r2SCAN+rVV10 with HSE06 band edges predicts that P-4m2 InGaAs2(100) [zincblende (110)] on P41212 SiO2(100) has a valence offset (film less substrate) of 3.37 eV and a conduction offset (film less substrate) of -3.62 eV.
r2SCAN+rVV10 with HSE06 band edges predicts that Re(0001) on In2O3(0001) (corundum structure) has an electron barrier of -0.24 eV.